Within DFT (LDA), Sc3AlInN5 in Imm2 (remark: doubtful: it includes the strain energy of another functional's geometry) is found to have an enthalpy of mixing ΔH_mix from the Immm end members Sc3In2N5 and Sc3Al2N5 of 36.20 meV atom⁻¹.